Sn₂GeZnO₄ [#6] by rVV10 => hole conductivity effective mass (directional harmonic mean) 0.623 m_e, Hill-averaged shear modulus GH 15.07 GPa, Young's modulus (Voigt–Reuss–Hill average) 38.04 GPa, ω_max(Γ) of the simulation cell 599.2 cm⁻¹, energy of mixing ΔE_mix (reference states: Sn₃ZnO₄ and Ge₃ZnO₄, both in space group Pm) 4.282 meV atom⁻¹, νH 0.262
cubic perovskite strontium ferrate(IV) by r2SCAN (remark: doubtful) => near-Fermi-level density of states (DOS, window half-width ≈ 0.4 eV) 0.154 states/eV per atom, spin polarization near the Fermi level 1.89 %
V₃AsN [#63], (110) surface, 5.9 Å film by PBEsol => E_vac − EF 3.89 eV
HfPt₄S₂Se₈ [#8], nanosheet, 2 layers by LDA (remark: doubtful) => electron affinity (EA) 5.11 eV